Relaxed structures from a DFT study of an In dangling bond (backed by two P and one O) near the interface of Al2O3 on In-terminated InP(001)

They can include metastable forms and reference structures, such as a clean host or a free molecule. Learned potentials proposed many of the starting structures, and made any amorphous part.

A reaction's end (Al58H4In56NO98P48, net moment 1 μB), relaxed in r2SCAN:
265
Lattice="11.8136 0 0 0 11.8136 0 0.3338 0.4991 31.6408" pbc="T T T"
In 0.496 0.084 0.088
O 7.87 10.962 0.106
In 9.067 3.081 0.164
In 11.457 6.455 0.21
In 6.049 0.404 0.289
In 2.816 3.198 0.342
H 3.469 11.668 0.827
In 8.86 9.316 0.9
In 2.918 9.052 0.998
P 4.543 4.777 1.552
P 10.334 4.712 1.688
P 7.311 7.505 1.743
P 4.355 10.941 1.742
P 7.544 1.83 1.777
P 1.492 1.672 1.875
P 1.359 7.41 1.904
P 10.64 10.782 1.884
In 5.954 3.31 3.146
In 11.831 3.248 3.195
In 8.854 6.131 3.245
In 9.02 0.34 3.266
In 3.092 6.066 3.253
In 0.053 9.14 3.349
In 5.947 9.088 3.294
In 2.954 0.376 3.487
P 1.557 4.639 4.716
P 10.362 7.607 4.731
P 7.509 10.615 4.698
P 4.574 1.825 4.764
P 10.411 1.823 4.79
P 7.403 4.687 4.757
P 4.442 7.625 4.769
P 1.556 10.569 4.848
In 6.02 0.259 6.195
In 11.861 0.286 6.239
In 3.031 3.218 6.246
In 8.894 3.237 6.248
In 0.079 6.151 6.182
In 5.956 6.174 6.233
In 8.926 9.125 6.211
In 3.026 9.097 6.299
P 1.554 1.736 7.712
P 7.45 1.732 7.722
P 4.491 4.696 7.721
P 10.408 4.702 7.695
P 1.519 7.619 7.718
P 7.442 7.658 7.694
P 4.525 10.611 7.699
P 10.397 10.595 7.701
In 8.929 0.25 9.185
In 3.026 0.252 9.18
In 5.967 3.214 9.184
In 11.873 3.21 9.172
In 3.008 6.155 9.185
In 8.933 6.185 9.162
In 5.973 9.123 9.185
In 11.861 9.115 9.176
P 7.458 4.705 10.638
P 1.52 10.597 10.646
P 4.49 1.74 10.658
P 10.413 1.721 10.659
P 1.516 4.702 10.656
P 4.504 7.617 10.651
P 10.405 7.633 10.668
P 7.454 10.585 10.662
In 5.995 0.28 12.117
In 2.994 3.222 12.103
In 8.943 3.232 12.099
In 5.995 6.162 12.149
In 2.974 9.073 12.072
In 8.915 9.094 12.132
In 11.866 0.238 12.166
In 11.865 6.155 12.167
P 4.474 10.552 13.476
P 1.506 1.791 13.598
P 7.472 1.783 13.575
P 4.49 4.669 13.588
P 10.403 4.657 13.646
P 1.524 7.651 13.636
P 10.355 10.565 13.63
P 7.502 7.597 13.654
In 3.038 0.252 14.905
In 5.99 9.177 14.97
In 8.919 0.309 15.075
In 5.945 3.186 15.074
In 3.005 6.125 15.053
In 11.768 9.035 15.128
In 11.842 3.197 15.183
In 8.953 6.083 15.181
P 4.639 1.475 16.445
P 4.614 7.589 16.443
P 1.42 10.741 16.366
P 7.283 10.771 16.469
P 7.43 4.575 16.645
P 1.565 4.704 16.594
P 10.407 1.652 16.668
P 10.493 7.453 16.748
In 2.97 9.116 17.449
In 8.813 9.119 17.545
In 3.032 2.926 17.645
In 6.318 6.429 17.964
In 0.324 0.411 18.178
In 8.837 2.988 18.176
In 6.032 0.34 18.448
O 1.482 7.948 18.354
In 0.469 6.157 18.462
O 7.29 8.104 18.603
O 1.494 2.015 18.774
O 7.765 1.392 19.137
O 4.418 3.302 19.145
H 9.593 4.066 19.299
O 2.644 10.146 19.306
O 8.59 10.238 19.363
O 4.289 0.663 19.741
O 3.331 5.971 19.663
Al 1.283 8.993 19.74
O 5.598 10.228 19.807
O 0.663 4.576 19.904
Al 7.109 9.287 19.923
Al 4.558 4.808 19.989
O 6.034 5.811 19.965
O 11.383 9.322 19.982
O 11.512 11.766 20.1
Al 1.079 2.897 20.229
Al 10.068 10.641 20.323
Al 3.946 10.829 20.316
O 11.688 6.923 20.619
Al 4.34 2.215 20.726
Al 7.925 1.398 20.945
O 11.364 2.448 20.994
O 6.211 2.155 21.11
Al 3.035 6.786 21.14
O 2.223 8.309 21.093
O 2.553 2.908 21.218
O 9.489 0.433 21.331
Al 0.394 5.473 21.39
O 7.112 8.218 21.386
Al 6.152 6.698 21.537
Al 10.921 8.315 21.49
O 4.708 3.995 21.575
O 9.525 9.528 21.607
O 8.485 3.041 21.687
Al 11.326 0.778 21.792
O 3.14 10.622 21.983
Al 10.21 3.238 22.122
Al 6.647 3.655 22.11
O 2.059 5.623 22.13
O 4.488 6.883 22.137
O 7.257 11.927 22.119
O 4.229 1.152 22.318
O 10.871 4.866 22.394
O 1.192 0.881 22.529
O 6.867 5.417 22.548
Al 3.013 4.047 22.58
O 9.817 7.363 22.631
Al 2.111 9.23 22.624
Al 8.424 8.546 22.678
O 0.291 9.032 22.67
Al 5.906 1.05 22.783
Al 8.9 11.493 23.005
Al 2.81 12.116 22.966
O 10.795 11.443 23.212
O 10.915 2.279 23.439
O 6.437 2.657 23.56
Al 10.187 5.992 23.646
O 1.554 3.696 23.755
O 2.831 8.07 23.784
Al 0.975 2.01 23.941
O 4.09 4.712 23.865
O 8.487 9.959 23.86
Al 3.762 6.53 23.971
O 7.565 7.673 24.02
Al 11.713 10.19 23.979
O 8.75 1.093 24.149
Al 7.166 5.987 24.247
O 1.727 10.297 24.24
O 8.871 5.16 24.443
O 6.074 0.41 24.547
O 2.735 1.2 24.513
O 11.654 6.321 24.608
Al 7.247 1.72 24.794
Al 1.124 5.067 24.871
O 5.261 6.807 24.858
Al 10.221 1.618 25.09
Al 2.342 8.938 25.252
Al 8.125 8.923 25.289
O 12.006 1.387 25.391
Al 4.981 4.514 25.372
O 6.72 4.733 25.422
O 2.558 5.92 25.39
O 10.934 9.525 25.41
O 6.31 9.525 25.56
O 9.389 7.554 25.774
Al 8.457 4.108 25.904
Al 11.306 7.723 25.887
Al 3.652 1.339 26.018
O 10.155 3.296 25.995
Al 5.356 8.132 26.049
Al 6.035 11.205 25.999
O 4.57 2.91 26.102
O 7.761 2.477 26.242
O 1.188 8.271 26.382
O 3.677 8.708 26.362
O 9.689 0.442 26.477
O 1 4.237 26.451
O 4.518 11.751 26.698
O 8.532 9.702 26.893
Al 10.214 10.494 26.879
Al 0.696 0.928 26.969
O 4.457 5.268 27.004
Al 2.57 5.043 27.149
O 11.046 6.5 27.231
O 6.515 7.427 27.245
O 12.023 11.128 27.225
O 2.345 1.375 27.259
Al 11.377 3.566 27.259
Al 9.279 6.626 27.266
O 6.898 12.045 27.339
O 8.596 5.027 27.452
Al 8.38 1.25 27.576
Al 2.55 8.034 27.741
Al 4.775 3.581 27.855
O 11.531 1.963 28.045
O 1.879 6.379 28.12
Al 5.518 6.279 28.261
Al 7.597 8.862 28.252
O 3.042 3.722 28.359
O 10.757 9.413 28.417
O 4.113 7.487 28.533
Al 5.361 12.039 28.481
O 4.842 1.987 28.576
O 6.112 4.561 28.649
Al 12.043 6.107 28.601
O 5.998 9.676 28.586
O 8.788 7.476 28.676
O 8.534 2.638 28.753
O 11.686 4.389 28.85
O 1.952 9.464 28.839
Al 0.372 10.334 28.767
Al 3.02 1.814 28.872
Al 7.855 4.216 28.911
O 9.205 12.097 29.017
O 3.65 11.86 29.294
Al 10.645 1.207 29.418
Al 5.127 8.516 29.553
Al 9.952 8.421 29.681
O 11.407 7.092 29.839
O 8.398 9.55 29.773
O 6.099 7.066 29.91
O 11.788 11.698 29.882
O 6.433 12.016 29.946
Al 2.974 10.434 29.959
Al 8.022 11.232 30.015
O 1.838 2.107 30.189
Al 0.647 3.455 30.19
H 5.001 2.405 30.303
O 8.115 4.793 30.611
O 10.96 2.456 30.729
O 4.127 9.313 30.711
O 1.406 4.656 31.208
N 5.005 2.636 31.304
H 5.664 3.413 31.352
O 10.368 8.562 31.417
O 2.029 10.738 31.4
In 6.848 6.247 31.635

A reaction's end (Al58H4In56NO98P48, net moment 1 μB), relaxed in HSE06:
265
Lattice="11.8136 0 0 0 11.8136 0 0.3338 0.4991 31.6408" pbc="T T T"
In 0.425 0.134 0.02
H 3.661 1.426 -0.002
O 7.9 10.869 0.065
In 9.044 3.087 0.231
In 11.378 6.415 0.216
H 4.806 2.6 0.257
In 6.068 0.078 0.419
In 2.339 3.738 0.791
In 2.941 9.126 0.984
In 8.874 9.275 0.959
P 4.473 4.848 1.565
P 7.476 1.772 1.764
P 10.283 4.711 1.778
P 7.255 7.569 1.835
P 1.413 1.671 1.883
P 1.336 7.468 1.851
P 10.631 10.802 1.892
P 4.561 10.65 2.059
In 5.908 3.297 3.138
In 8.97 0.325 3.269
In 11.741 3.223 3.319
In 2.985 6.112 3.295
In 8.79 6.169 3.284
In 11.845 9.143 3.35
In 2.989 0.334 3.408
In 5.973 9.06 3.442
P 4.52 1.827 4.754
P 10.333 1.78 4.846
P 1.489 4.657 4.771
P 7.348 4.681 4.76
P 4.398 7.614 4.814
P 10.338 7.625 4.753
P 1.538 10.596 4.823
P 7.483 10.634 4.769
In 5.97 0.288 6.216
In 11.833 6.172 6.228
In 8.907 9.127 6.243
In 11.846 0.271 6.255
In 2.992 3.22 6.251
In 8.833 3.248 6.27
In 5.914 6.156 6.259
In 2.982 9.124 6.302
P 1.521 1.74 7.723
P 7.405 1.743 7.75
P 4.451 4.688 7.74
P 10.355 4.705 7.717
P 1.489 7.638 7.733
P 7.408 7.653 7.705
P 4.489 10.621 7.71
P 10.374 10.598 7.724
In 2.995 0.261 9.191
In 8.901 0.259 9.194
In 5.932 3.225 9.21
In 11.84 3.217 9.178
In 2.978 6.167 9.193
In 8.892 6.19 9.183
In 5.944 9.13 9.185
In 11.835 9.121 9.198
P 4.458 1.743 10.67
P 10.387 1.729 10.665
P 1.489 4.708 10.658
P 7.427 4.711 10.66
P 4.479 7.626 10.656
P 10.376 7.637 10.677
P 1.496 10.605 10.658
P 7.427 10.59 10.664
In 5.972 0.285 12.118
In 2.968 3.231 12.108
In 8.921 3.238 12.107
In 2.957 9.084 12.078
In 8.892 9.104 12.135
In 11.845 0.251 12.169
In 5.969 6.176 12.157
In 11.845 6.165 12.168
P 4.455 10.563 13.483
P 1.49 1.795 13.602
P 7.453 1.784 13.575
P 4.47 4.674 13.586
P 10.388 4.665 13.642
P 1.508 7.658 13.634
P 10.338 10.573 13.626
P 7.482 7.607 13.655
In 3.024 0.262 14.915
In 2.993 6.133 15.048
In 5.975 9.187 14.97
In 8.904 0.312 15.069
In 5.932 3.196 15.067
In 11.76 9.054 15.119
In 11.831 3.213 15.175
In 8.944 6.094 15.174
P 4.637 1.485 16.442
P 4.6 7.597 16.433
P 1.406 10.753 16.375
P 7.278 10.772 16.466
P 10.394 1.668 16.647
P 7.419 4.589 16.631
P 1.562 4.707 16.589
P 10.491 7.464 16.729
In 2.953 9.117 17.438
In 8.806 9.115 17.53
In 3.038 2.937 17.644
In 6.305 6.438 17.956
In 0.302 0.448 18.166
In 8.817 2.988 18.156
In 6.041 0.341 18.443
O 1.488 7.944 18.358
In 0.474 6.163 18.455
O 7.285 8.106 18.585
O 1.5 2.026 18.762
O 7.765 1.392 19.13
O 4.416 3.301 19.148
H 9.574 4.059 19.281
O 2.687 10.118 19.304
O 8.624 10.212 19.352
O 4.313 0.657 19.735
O 3.351 5.968 19.674
Al 1.315 8.984 19.75
O 5.633 10.237 19.807
O 0.68 4.582 19.894
Al 7.131 9.281 19.912
Al 4.569 4.801 19.997
O 6.039 5.809 19.95
O 11.426 9.331 20.006
O 11.509 11.777 20.077
Al 1.1 2.904 20.223
Al 10.093 10.633 20.322
Al 3.976 10.822 20.314
O 11.707 6.923 20.614
Al 4.357 2.209 20.725
Al 7.942 1.393 20.941
O 11.384 2.448 20.975
O 6.228 2.153 21.106
Al 3.057 6.778 21.149
O 2.248 8.301 21.101
O 2.569 2.908 21.218
O 9.503 0.423 21.328
Al 0.416 5.473 21.383
O 7.134 8.205 21.368
Al 6.171 6.688 21.524
Al 10.951 8.316 21.493
O 4.726 3.985 21.578
O 9.547 9.517 21.599
O 8.507 3.034 21.675
Al 11.339 0.785 21.793
O 3.164 10.616 21.978
Al 10.233 3.234 22.103
Al 6.668 3.641 22.106
O 2.077 5.618 22.131
O 4.513 6.877 22.138
O 7.276 11.927 22.114
O 4.253 1.139 22.31
O 10.898 4.859 22.385
O 1.216 0.872 22.522
O 6.889 5.405 22.527
Al 3.034 4.046 22.581
O 9.842 7.359 22.622
Al 2.137 9.227 22.627
Al 8.445 8.535 22.663
O 0.319 9.023 22.678
Al 5.926 1.042 22.78
Al 8.918 11.483 22.993
Al 2.832 12.11 22.961
O 10.814 11.431 23.203
O 10.944 2.248 23.399
O 6.466 2.64 23.55
Al 10.223 5.994 23.635
O 1.579 3.691 23.756
O 2.857 8.066 23.785
O 8.5 9.945 23.842
Al 1.007 2.003 23.928
O 4.109 4.715 23.865
Al 3.787 6.529 23.968
O 7.569 7.665 24.001
Al 11.741 10.188 23.974
O 8.772 1.085 24.133
Al 7.212 5.971 24.219
O 1.757 10.293 24.23
O 8.901 5.15 24.402
O 2.762 1.205 24.504
O 6.094 0.401 24.551
O 11.691 6.316 24.594
Al 7.27 1.704 24.783
Al 1.159 5.065 24.871
O 5.266 6.79 24.884
Al 10.254 1.598 25.054
Al 2.369 8.938 25.248
Al 8.134 8.915 25.271
O 12.034 1.382 25.374
Al 5.005 4.565 25.384
O 6.755 4.726 25.391
O 2.595 5.911 25.402
O 10.968 9.521 25.406
O 6.315 9.527 25.565
O 9.418 7.542 25.729
Al 8.496 4.088 25.849
O 10.189 3.283 25.925
Al 11.34 7.728 25.866
Al 3.66 1.379 26.018
Al 6.031 11.207 26.015
O 4.594 2.94 26.119
Al 5.369 8.129 26.068
O 7.79 2.465 26.229
O 9.716 0.416 26.436
O 1.218 8.275 26.376
O 3.695 8.731 26.364
O 1.018 4.254 26.45
O 4.534 11.807 26.717
O 8.555 9.682 26.871
Al 10.238 10.477 26.876
Al 0.704 0.95 26.971
O 4.502 5.289 27.033
Al 11.376 3.583 27.223
Al 2.594 5.069 27.157
O 11.077 6.528 27.211
Al 9.312 6.619 27.223
O 6.556 7.415 27.227
O 12.037 11.146 27.219
O 2.352 1.423 27.256
O 6.898 12.06 27.346
O 8.682 4.996 27.385
Al 8.423 1.195 27.515
Al 2.567 8.061 27.751
Al 4.821 3.607 27.86
O 11.533 1.992 28.021
O 1.894 6.401 28.131
Al 7.61 8.822 28.222
Al 5.582 6.276 28.269
O 3.079 3.758 28.354
O 10.771 9.433 28.428
O 4.137 7.499 28.518
Al 5.362 12.102 28.499
O 6.231 4.533 28.597
Al 12.049 6.134 28.594
O 8.816 7.448 28.637
O 6.026 9.641 28.571
O 4.869 2.053 28.666
O 8.789 2.582 28.667
Al 7.994 4.143 28.831
O 11.675 4.415 28.812
Al 0.358 10.391 28.779
Al 3.007 1.898 28.871
O 1.948 9.516 28.853
O 9.178 12.032 28.966
O 3.648 11.926 29.285
Al 10.51 1.319 29.355
Al 5.142 8.511 29.556
Al 9.951 8.407 29.665
O 8.398 9.497 29.738
O 11.413 7.116 29.835
O 6.107 7.047 29.905
Al 2.991 10.49 29.947
O 11.723 11.775 29.854
Al 8.011 11.171 29.967
O 6.426 11.971 29.971
O 1.808 2.194 30.179
Al 0.57 3.478 30.169
H 5.061 2.298 30.419
O 8.309 4.709 30.481
O 10.916 2.484 30.734
O 4.132 9.352 30.689
O 1.136 4.795 31.211
N 4.947 2.215 31.44
O 10.291 8.496 31.429
O 2.107 10.884 31.41
In 7.003 6.169 31.561

A reaction's end (Al58H4In56NO98P48, net moment 1 μB), relaxed in HSE06:
265
Lattice="11.8136 0 0 0 11.8136 0 0.3338 0.4991 31.6408" pbc="T T T"
H 5.218 2.763 0.122
In 11.472 6.229 0.13
O 7.8 10.906 0.104
In 8.974 3.055 0.227
In 0.362 11.788 0.224
In 5.881 0.228 0.338
In 8.86 9.291 0.852
In 2.957 9.089 0.988
H 3.984 4.228 1.089
P 1.484 1.646 1.823
P 7.49 1.697 1.778
P 10.275 4.665 1.753
P 4.944 4.991 1.849
P 1.39 7.376 1.809
P 7.38 7.529 1.832
P 4.583 10.625 2.024
P 10.601 10.683 1.959
In 11.827 3.187 3.191
In 9.005 0.305 3.293
In 6.119 3.217 3.289
In 3.067 6.126 3.294
In 8.885 6.109 3.318
In 0.106 9.038 3.346
In 3.005 0.3 3.356
In 5.978 9.025 3.388
P 4.562 1.765 4.743
P 1.571 4.603 4.697
P 7.523 10.561 4.735
P 10.423 1.773 4.808
P 4.463 7.604 4.836
P 10.405 7.575 4.776
P 1.581 10.551 4.803
P 7.479 4.668 4.867
In 0.079 0.237 6.225
In 6.013 0.227 6.198
In 3.045 3.178 6.227
In 0.116 6.106 6.203
In 8.957 9.089 6.242
In 8.961 3.197 6.31
In 5.97 6.135 6.286
In 3.029 9.114 6.304
P 1.568 1.705 7.705
P 7.461 1.695 7.726
P 4.489 4.653 7.73
P 10.456 4.676 7.738
P 1.546 7.602 7.72
P 7.464 7.632 7.721
P 4.538 10.593 7.721
P 10.421 10.574 7.71
In 3.038 0.239 9.186
In 8.944 0.223 9.191
In 0.098 3.175 9.194
In 5.982 3.183 9.185
In 3.024 6.135 9.191
In 8.955 6.157 9.178
In 5.989 9.102 9.196
In 11.878 9.087 9.179
P 7.468 4.68 10.639
P 1.531 10.579 10.645
P 4.5 1.722 10.663
P 10.426 1.7 10.662
P 1.539 4.684 10.669
P 4.517 7.598 10.655
P 10.42 7.616 10.675
P 7.467 10.568 10.67
In 6.004 0.264 12.117
In 3.013 3.205 12.112
In 8.953 3.211 12.099
In 6.009 6.144 12.146
In 2.987 9.06 12.071
In 8.928 9.077 12.134
In 11.879 0.221 12.163
In 11.881 6.141 12.166
P 4.479 10.545 13.477
P 1.517 1.775 13.596
P 7.477 1.769 13.573
P 10.41 4.648 13.634
P 4.503 4.658 13.588
P 1.533 7.642 13.633
P 7.506 7.586 13.649
P 10.366 10.553 13.623
In 3.044 0.24 14.911
In 3.016 6.116 15.043
In 5.994 9.167 14.964
In 8.922 0.289 15.061
In 5.957 3.178 15.07
In 11.78 9.035 15.12
In 11.849 3.193 15.165
In 8.964 6.076 15.169
P 4.641 1.478 16.443
P 4.609 7.588 16.434
P 1.42 10.742 16.373
P 7.284 10.763 16.458
P 10.401 1.655 16.639
P 7.435 4.581 16.631
P 1.569 4.699 16.579
P 10.497 7.455 16.729
In 2.959 9.105 17.445
In 8.808 9.108 17.529
In 3.03 2.926 17.641
In 6.315 6.429 17.953
In 0.305 0.439 18.16
In 8.824 2.973 18.151
In 6.03 0.34 18.44
In 0.473 6.159 18.443
O 1.477 7.947 18.357
O 7.283 8.104 18.582
O 1.482 2.032 18.762
O 7.749 1.395 19.127
O 4.399 3.313 19.143
H 9.582 4.036 19.281
O 2.669 10.124 19.299
O 8.604 10.221 19.342
O 4.295 0.669 19.734
O 3.318 5.976 19.668
Al 1.291 8.992 19.743
O 5.613 10.246 19.793
O 0.647 4.59 19.891
O 6.013 5.821 19.946
Al 7.114 9.287 19.901
Al 4.542 4.815 19.991
O 11.403 9.342 19.998
O 11.488 11.788 20.07
Al 1.075 2.913 20.221
Al 10.069 10.645 20.314
Al 3.953 10.836 20.31
O 11.685 6.938 20.613
Al 4.337 2.223 20.721
Al 7.918 1.408 20.938
O 11.362 2.459 20.986
O 6.206 2.169 21.099
Al 3.025 6.792 21.14
O 2.222 8.318 21.099
O 2.545 2.922 21.211
O 9.48 0.437 21.32
Al 0.382 5.485 21.379
O 7.107 8.219 21.362
Al 6.144 6.703 21.52
Al 10.925 8.328 21.49
O 4.701 3.999 21.572
O 9.522 9.53 21.592
O 8.483 3.048 21.673
Al 11.315 0.79 21.779
O 3.134 10.64 21.973
Al 10.205 3.245 22.11
Al 6.643 3.658 22.102
O 2.045 5.634 22.123
O 4.483 6.893 22.125
O 7.253 11.944 22.112
O 4.228 1.16 22.309
O 10.863 4.875 22.384
O 1.182 0.892 22.523
O 6.865 5.422 22.525
Al 3.002 4.061 22.573
O 9.81 7.373 22.616
Al 2.108 9.249 22.623
Al 8.417 8.552 22.659
O 0.29 9.04 22.677
Al 5.902 1.059 22.778
Al 8.895 11.499 22.988
Al 2.802 12.137 22.955
O 10.791 11.447 23.192
O 10.905 2.28 23.423
O 6.444 2.656 23.544
Al 10.184 6.009 23.633
O 1.541 3.709 23.744
O 4.076 4.739 23.849
O 2.835 8.092 23.778
O 8.477 9.964 23.835
Al 0.961 2.024 23.93
Al 3.756 6.551 23.951
O 7.538 7.689 23.996
Al 11.714 10.208 23.971
O 8.746 1.084 24.143
Al 7.182 5.995 24.219
O 1.727 10.31 24.231
O 8.869 5.18 24.43
O 6.065 0.418 24.546
O 2.723 1.226 24.5
O 11.651 6.346 24.585
Al 7.244 1.719 24.78
Al 1.116 5.088 24.85
O 5.239 6.813 24.863
Al 10.202 1.627 25.081
Al 2.341 8.952 25.246
Al 8.105 8.945 25.269
O 11.989 1.418 25.391
Al 4.969 4.593 25.366
O 6.715 4.756 25.394
O 2.55 5.936 25.374
O 10.935 9.563 25.411
O 6.29 9.548 25.559
O 9.372 7.586 25.735
Al 8.436 4.125 25.89
Al 11.297 7.763 25.86
Al 3.636 1.405 26.005
O 10.13 3.305 25.955
Al 6.009 11.229 26.014
O 4.556 2.974 26.092
Al 5.347 8.145 26.053
O 7.751 2.492 26.215
O 0.978 4.27 26.429
O 1.182 8.306 26.375
O 3.668 8.728 26.365
O 9.676 0.47 26.488
O 4.5 11.821 26.7
O 8.525 9.723 26.872
Al 10.2 10.52 26.884
Al 0.68 0.968 26.971
O 4.456 5.328 27.001
Al 2.561 5.09 27.12
O 2.322 1.446 27.239
Al 11.347 3.579 27.202
O 11.027 6.562 27.189
Al 9.263 6.656 27.228
O 6.505 7.439 27.242
O 12.005 11.175 27.248
O 6.868 12.086 27.344
O 8.591 5.052 27.428
Al 8.352 1.282 27.572
Al 4.776 3.645 27.839
Al 2.537 8.073 27.751
O 11.514 1.997 28.059
O 1.859 6.411 28.1
Al 7.598 8.878 28.235
O 3.042 3.787 28.317
Al 5.504 6.321 28.274
O 10.74 9.462 28.43
O 4.096 7.522 28.55
Al 5.323 12.139 28.477
O 4.826 2.072 28.594
O 6.112 4.617 28.644
Al 12.012 6.139 28.551
O 8.783 7.492 28.65
O 6.008 9.672 28.558
O 8.483 2.669 28.727
Al 2.993 1.92 28.842
O 11.548 4.44 28.755
Al 0.357 10.371 28.779
Al 7.851 4.256 28.905
O 1.943 9.523 28.856
O 9.157 12.119 29.025
O 3.593 11.959 29.276
Al 10.604 1.205 29.413
Al 5.119 8.561 29.546
Al 9.954 8.415 29.672
O 11.417 7.144 29.79
O 8.392 9.558 29.755
O 6.074 7.106 29.943
O 11.777 11.731 29.922
O 6.37 11.993 29.946
Al 2.966 10.521 29.962
Al 7.967 11.231 30.005
O 1.785 2.316 30.137
Al 0.407 3.499 30.117
H 5.143 2.476 30.418
O 8.127 4.831 30.621
O 10.823 2.469 30.705
O 4.133 9.4 30.684
O 0.982 4.781 31.147
N 4.977 2.493 31.429
O 10.292 8.448 31.423
O 2.09 10.833 31.445
In 2.889 3.6 31.627
In 6.973 6.36 31.615
